Formula & Space group & Case & Functional & Remark & Free-to-bound emission linewidth at room temperature (electron capture in charge state -1) [eV] \\
\hline
HgZn3Se4 & Pmn21 & Hg vacancy & r2SCAN+rVV10 with HSE06 band edges & further charges may be stable & 0.33 \\